Calculations on LiK$_2$I$_2$Br (space group Immm, orthorhombic) with MS2 (remark: doubtful: it includes the strain energy of another functional's geometry) yield an energy of formation of -1.6 eV/atom.
Calculations on HfMgGeO$_5$ (space group Cmc2$_1$, orthorhombic) with MACE-MPA-0 (machine-learned potential) yield a shear modulus (Hill average) of 62.53 GPa, a Young's modulus (Hill average) of 161.2 GPa, a highest zone-centre vibration of the computed cell of 723.4 cm⁻¹, an energy of mixing from MgGe2O5 and MgHf2O5 in the Cmcm structure of 41.89 meV/atom, a Poisson's ratio (Hill average) of 0.289 and a longitudinal speed of sound in a polycrystal of 5.929 km/s.